{"formula": "ZrTi3Ge2", "sg": "Fmm2", "case": "+1.6% uniaxial strain along [100]", "xc": "SevenNet-0 (machine-learned potential)", "volume [Å³/atom]": 17.7}
{"formula": "SrRuCoO6", "sg": "P-31m", "xc": "DFT (PBEsol)", "volume [Å³/atom]": 12.8}